Formula & Method & Bulk modulus [GPa] \\
\hline
normal spinel Ga2MnO4 & PBEsol & 180 \\